Task: estimate the MACE-MPA-0 (machine-learned potential) result for PbMg4Se5 [Imm2, orthorhombic].
Answer: bulk modulus K 40 GPa